Calculated properties

rVV10 predicts that a nanosheet of CaBiBS4 (C2/m) (2L) has an ionization potential of 5.97 eV.

DFT (LDA) gives the (100) surface plane of MgNi2P2 (magnesium nickel phosphide) (I4/mmm) (film thickness 9.6 Å) (remark: doubtful: it includes the strain energy of another functional's geometry) a surface energy γ of 1.33 J/m^2.

PET-MAD-S 1.6+D3(BJ) (machine-learned potential) predicts that K2HgSnSe4 (potassium mercury tin selenide) (I-42m) has a ΔHf of -0.90 eV atom⁻¹.

hybrid DFT (HSE06) predicts that ThTlAuS3 (thorium thallium gold sulfide) (Cmcm) has an onset energy of strong light absorption (abs. coeff. 10/μm) of 3.095 eV, a R(589 nm) of 26.75 %, a refractive index at a wavelength of 589 nm of 3.142, an extinction coefficient at 589 nm of 0.000, a refractive index at a wavelength of 193 nm of 1.907 and an extinction coefficient at 193 nm of 2.022.